Calculated properties

La3AgGa2 [P4/mmm]
functional: r2SCAN
real permittivity ε′ at 633 nm: -6.5
imaginary permittivity ε″ at 633 nm: 21

La2Pt6InB [R-3m]
functional: r2SCAN
real permittivity ε′ at 633 nm: 0.43
imaginary permittivity ε″ at 633 nm: 19

SrFeCoSi2 [I-4m2]
functional: r2SCAN
real permittivity ε′ at 633 nm: 2.8
imaginary permittivity ε″ at 633 nm: 11

LaAgAl4 [C2/m]
functional: r2SCAN
real permittivity ε′ at 633 nm: -8.6
imaginary permittivity ε″ at 633 nm: 30